Calculated properties

- MgZnO2 [Pmc21], interstitial H, an ordered alloy: HSE06 distance from the H atom to its nearest neighbour, O (charge +1) 0.96 Å